Computed values

Within r2SCAN meta-GGA, interstitial-type Zn defect near the boundary of non-crystalline HfO2 on non-crystalline In3GaZn2O8 (2.7 Å into the amorphous In3GaZn2O8 from interface 2, bonded to 4 O at charge +2) (remark: one site in one model; shallow levels aren't counted) is found to have a stable charge across the gap of amorphous In3GaZn2O8 of 2 e.